Computed values

Task: estimate the HSE06 on r2SCAN geometries result for a Ga atom (bonded to 4 O at 1.83 to 1.89 Å) in amorphous InGaZnO4 (defect-free, quenched sample 6) (remark: such values missed their lab check; a learned potential made the glass).
Answer: quadrupole coupling C_Q of ⁷¹Ga 16.3 MHz

Q: What does HSE06 on r2SCAN geometries give for a Ga atom (bonded to 4 O at 1.81 to 1.93 Å) (the lower in coupling of 2 such) in Ga₂O₃ (amorphous) (defect-free quenched configuration #2) (remark: such values missed their lab check; a learned potential made the glass; the sign means little, as η is near 1)?
A: The quadrupole coupling C_Q of ⁷¹Ga is -20.6 MHz.